Computed values

ErTiSi (P4/nmm)
functional: r2SCAN
total magnetic moment per atom: 1.2 μB/atom